First-principles data

Crystal	System	Method	Remark	Result
amorphous In-Ga-Zn oxide (In:Ga:Zn = 1:1:4)	Ga atom (neighbours O at 1.84, 1.90 and 1.94 Å; nearest metal Zn at 2.76 Å; 1.66 Å from the defect) with the most spin in its sphere at an O vacancy (charge +1; the missing O was bonded to 1 Ga and 3 Zn; nearest metals Ga at 1.7 Å, Zn at 1.7 Å, Zn at 2.2 Å, Zn at 2.6 Å and Zn at 2.9 Å)	DFT-r2SCAN	a learned potential made the glass; this form is never the stable one in HSE06	s-projected atomic spin population (PAW sphere) 0.122 electrons; p spin population ρ$_p$ inside the atom's PAW sphere 0.126 electrons; d-orbital spin population in the atom's PAW sphere 0.000 electrons
amorphous Ga-Zn-O with Ga:Zn = 5:1	H atom (neighbours Ga at 1.55 Å (which has 3 O), Ga at 2.18 Å (3 O); nearest O at 2.46 and 2.74 Å) at an O vacancy holding one H (charge 0; as H on metal; the missing O was bonded to 3 Ga; nearest metals Ga at 1.7 Å, Ga at 1.8 Å, Ga at 2.0 Å, Ga at 3.2 Å and Ga at 3.5 Å)	HSE06 on r2SCAN geometries	a learned potential made the glass; this form is never the stable one in HSE06	s-projected atomic spin population (PAW sphere) 0.027 electrons
amorphous In-Zn-O with In:Zn = 1:2	In atom (neighbours O at 2.04, 2.12, 2.16, 2.19 and 2.20 Å; nearest metal Zn at 3.03 Å; 3.57 Å from the defect) at an O vacancy holding two H (charge +1; as two H on metals; the missing O was bonded to 2 In and 2 Zn; nearest metals Zn at 1.9 Å, In at 2.1 Å, In at 2.3 Å, Zn at 3.0 Å and Zn at 3.4 Å)	HSE06 on r2SCAN geometries	a learned potential made the glass; this form is never the stable one in HSE06	s-projected atomic spin population (PAW sphere) -0.001 electrons; p spin population ρ$_p$ inside the atom's PAW sphere -0.001 electrons; d-orbital spin population in the atom's PAW sphere 0.001 electrons
a-InGaZnO$_4$ at a low density of 4.75 g/cm³	Zn atom (neighbours O at 1.91, 1.96, 1.99 and 2.05 Å; nearest metal Ga at 3.03 Å; 5.43 Å from the defect) at an O vacancy (charge +1; the missing O was bonded to 2 In and 1 Zn; nearest metals In at 2.1 Å, Zn at 2.5 Å, In at 2.5 Å, Ga at 3.1 Å and Ga at 3.6 Å)	DFT-r2SCAN	a learned potential made the glass; this form is never the stable one in HSE06	s-projected atomic spin population (PAW sphere) 0.003 electrons; p spin population ρ$_p$ inside the atom's PAW sphere 0.002 electrons; d-orbital spin population in the atom's PAW sphere 0.002 electrons
amorphous 1:1:2 indium-gallium-zinc oxide	Zn atom (neighbours O at 2.02, 2.06, 2.11 and 2.16 Å; H at 1.76 Å; nearest metal In at 2.98 Å; 1.76 Å from the defect) at an O vacancy holding two H (charge +1; as two H on metals; the missing O was bonded to 1 In and 3 Zn; nearest metals Zn at 1.8 Å, Zn at 2.1 Å, In at 2.1 Å, Zn at 2.6 Å and Zn at 3.5 Å)	LAK on r2SCAN geometries	a learned potential made the glass; this form is never the stable one in HSE06	s-projected atomic spin population (PAW sphere) 0.002 electrons; p spin population ρ$_p$ inside the atom's PAW sphere 0.008 electrons; d-orbital spin population in the atom's PAW sphere 0.035 electrons
amorphous Ga$_2$O$_3$ (a-Ga$_2$O$_3$)	O atom (neighbours Ga at 1.90 Å (which has 5 O), Ga at 2.00 Å (5 O), Ga at 2.09 Å (5 O), Ga at 2.16 Å (4 O); 2.52 Å from the defect) at an O vacancy holding one H (charge 0; as H on metal; the missing O was bonded to 3 Ga; nearest metals Ga at 1.9 Å, Ga at 2.0 Å, Ga at 2.4 Å, Ga at 3.4 Å and Ga at 3.6 Å)	HSE06 on r2SCAN geometries	a learned potential made the glass; it may ionize in a larger cell; this form is never the stable one in HSE06	s-projected atomic spin population (PAW sphere) 0.009 electrons; p spin population ρ$_p$ inside the atom's PAW sphere 0.039 electrons
amorphous 1:3:6 indium-gallium-zinc oxide	Zn atom (neighbours O at 1.83 and 1.85 Å; nearest metal Ga at 2.61 Å; 2.53 Å from the defect) at an O vacancy holding one H (charge 0; as H on metal; the missing O was bonded to 2 Ga and 1 Zn; nearest metals Ga at 1.8 Å, Zn at 2.0 Å, Ga at 2.4 Å, Zn at 2.5 Å and Zn at 3.1 Å)	HSE06 on r2SCAN geometries	a learned potential made the glass; it may ionize in a larger cell; this form is never the stable one in HSE06	s-projected atomic spin population (PAW sphere) 0.047 electrons; p spin population ρ$_p$ inside the atom's PAW sphere 0.060 electrons; d-orbital spin population in the atom's PAW sphere 0.034 electrons
amorphous Ga-Zn-O with Ga:Zn = 1:2	Zn atom (neighbours O at 2.00, 2.01, 2.01 and 2.02 Å; nearest metal Zn at 3.09 Å; 4.97 Å from the defect) at an O vacancy (charge +1; the missing O was bonded to 1 Ga and 3 Zn; nearest metals Ga at 1.7 Å, Zn at 1.8 Å, Zn at 2.6 Å, Zn at 2.6 Å and Zn at 3.5 Å)	HSE06 on r2SCAN geometries	a learned potential made the glass; this form is never the stable one in HSE06	s-projected atomic spin population (PAW sphere) 0.003 electrons; p spin population ρ$_p$ inside the atom's PAW sphere 0.003 electrons; d-orbital spin population in the atom's PAW sphere 0.001 electrons